Calculated properties

## the gas-phase dissociative electron attachment e⁻ + TiCp(NH2)2 → Ti(NH2)2 + Cp⁻
B2GP-PLYP-D3(BJ)//ωB97X-D3(BJ) results
remark: not checked against measurements
thermochemical threshold at 0 K: 2.51 eV

## MoP in P-6m2, substrate-free layer, 0.84 nm thick, parallel to the (10-10) plane, 6 atomic layers, unlike faces with the top one P-terminated, 300 K, current along [1-210]
r2SCAN results
remark: not checked against measurements
Sharvin conductance per unit width: 7.69 G₀/nm
ballistic conductance per unit area: 0.708 ×10¹⁵ S/m²
ratio of ballistic conductance per cross-sectional area to that of the bulk: 1.18
conductivity ratio σ/σ_bulk assuming equal, constant relaxation times: 0.665

## amorphous Al2O3 with 7.2×10¹⁴ OH/cm², reaction O-H* + MoO2Cl2 → O-MoO2Cl* + HCl at a full inhibitor layer of isopropanol (bound by iPrOH + OH* → C3H7O* + H2O; 3.6 per nm²), less one molecule per cell,, 1.11 nm² cell
HSE06-D3(BJ)//r2SCAN+rVV10 results
remark: not checked against measurements; one patch of a glass that a learned potential made; the slab has a lower form
energy of the transition state with respect to the separated reactants: -0.24 eV
activation barrier from the adsorbed state: 1.08 eV
reaction energy from the separated reactants to the adsorbed products: -0.66 eV
energy of the separated products relative to the separated reactants: -0.44 eV

## zinc-blende AlP in F-43m, W on Al's site, charge +1, 2 unpaired electrons, no free-carrier scattering, 1e20 defects/cm³, 300 K, relaxation-time approximation
PBEsol (partly with r2SCAN force constants) + T-matrix and Boltzmann transport results
remark: the same calculation in r2SCAN missed its lab check on dopants that give free carriers; the defect's scattering is probably a little low; leaves out scattering by the defect's spin or reorientation
frequency up to which the spectral thermal conductivity integrates to 50% of κ_lat: 3.4 THz
phonon mean free path Λ corresponding to a normalized cumulative thermal conductivity of 50%: 63 nm

## uncharged 180° domain wall in an SnS-type monolayer of SnS, started on a row with an upper metal, two walls per 6 cells
r2SCAN+rVV10 results
remark: not checked against measurements; the wall may be at a saddle, and functionals differ widely
σDW (negative if stripe domains are more stable): 58.20 meV/Å
polar displacement ratio u_max/u0 (peak between walls over uniform layer): 0.98

## wurtzite GaN in P6_3mc, substitutional Ag on the Ga site, in its lowest form at each charge
HSEsol results
remark: not checked against measurements
trace of the relaxation volume tensor for q = -1, EF at the VBM: 7.5 Å³
ΔV_rel (q = -1, EF = EC): 1.7 Å³
dΔE_f/dε for (001) in-plane biaxial strain (positive in tension), q = -1, εF = 0 at the VBM: -176 meV/%
linear coefficient of E_f(ε) for uniaxial stress in the [100] direction, ε > 0 in tension, charge state -1, εF at the VBM: -59 meV/%

## gas-phase dissociation SeHMe⁺ → SeH + CH3⁺
ωB97M-V//ωB97X-D3(BJ) results
remark: not checked against measurements
ΔE_diss(0 K): 3.47 eV

## reaction Co(acac)* + H* → Co* + Hacac* on Si-terminated CoSi2(111), Hacac: acetylacetone (enol), acac: acetylacetonate
RPBE//rev-vdW-DF2 results
remark: this method puts whole depositions too far uphill
surface reaction energy ΔE, each adsorbate in its own cell: 0.48 eV

## polar orthorhombic ZrO2 (space group 29) with a cation-site Te fraction of 6.25%, stress-free, one quasi-random Zr30Te2O64 cell, uniform polarization reversal with the polar and spacer layers swapping roles
r2SCAN+rVV10 results
remark: not checked against measurements; the saddle didn't fully converge; the band's highest image may be no saddle; another path to the same state is lower
ferroelectric switching barrier: 118.4 meV per formula unit

## CH3NH* → CH2NH* + H* on the Si-terminated tetragonal WSi2(112) surface
optB88-vdW//rev-vdW-DF2 results
remark: not checked against measurements
surface reaction energy ΔE, each adsorbate in its own cell: 0.21 eV

## gaseous Hhfac, name: hexafluoroacetylacetone (enol)
PBE0-D3(BJ)//ωB97X-D3(BJ) results
remark: not checked against measurements
VEA: 1.19 eV
vertical photodetachment energy of the anion: 2.14 eV

## one additional C atom incorporated in an amorphous Ru50Ta50 matrix, mean over cells, without zero-point energy
RPBE on rescaled r2SCAN geometries results
remark: not checked against measurements; for H in metallic glasses such barriers are mostly above the measured ones; a learned potential made the glass
activation energy of permeation (per atom, from diamond): 0.93 eV
diffusivity activation energy (Ea): 1.79 eV

## a-Si3N4 surface at coverages of 4.3 nm⁻² for NH2 and 4.3 nm⁻² for NH, intact adsorbed AlMe3, coverage 0.86 per nm²
r2SCAN on r2SCAN+rVV10 geometries results
remark: one small patch, and a learned potential made the glass; the surface is metastable, as it has a lower form
change in the vacuum energy level from the adsorbate-free to the adsorbate-covered surface: 0.95 eV

## Al-doped 3C-SiC (F-43m) with 6.25% of the C sites substituted (3.0×10²¹ cm⁻³), periodic array of neutral dopants, at the undoped r2SCAN lattice, no spin-orbit coupling
r2SCAN results
remark: not checked against measurements; its carriers are neither clearly free nor bound
supercell magnetic moment per dopant atom: 0.87 μ_B
Al magnetic moment: 0.12 μ_B
magnetization on the sites adjacent to Al: 0.16 μ_B

## a-SiO2 with a free-OH surface coverage of 1.4 groups/nm², etch step (*O)3SiF + HF(g) + H2O(g) → (*O)2SiF2 + *OH + H2O(g) (HF breaking the Si-O back bond, with H2O as the proton's relay), at the Si that starts bonded to F at 1.58, O at 1.62, O at 1.64 and O at 1.66 Å, whose 1.66 Å bond breaks, 1.45 nm² cell
HSE06-D3(BJ)//r2SCAN+rVV10 with a ωB97M-V cluster correction results
remark: r2SCAN+rVV10 missed its lab check on barriers; one patch of a glass that a learned potential made; one site of one small amorphous model; other bonds change too; the surface is metastable, as it has a lower form
effective barrier (largest energy rise from an earlier to a later state along the pathway, including desorption): 0.47 eV

## an O vacancy in a stack of amorphous HfO2 between Pt(111) electrodes, 3.5 Å from the electrode's outer plane at interface 1, in the amorphous HfO2, at a site bonded to 3 Hf, 9.9×10¹³ per cm²
r2SCAN results
remark: one site in one model; includes another atom's leaving its site
Bader electron transfer from the defect to the electrode: 0.81
shortest Hf···Hf distance across the vacancy site: 3.18 Å